Calculated properties

## amorphous HfO2 with 6.7 OH per nm², reaction OH* + OctPO3H2 → C8H18O3P* + H2O (with further changes of bonds; OctPO3H2 = octylphosphonic acid), 2.39 nm² cell
rev-vdW-DF2//r2SCAN+rVV10 results
remark: not checked against measurements; one patch of a glass that a learned potential made; the gaseous product is hardly bound there
ΔE, separated reactants → adsorbed products: -2.02 eV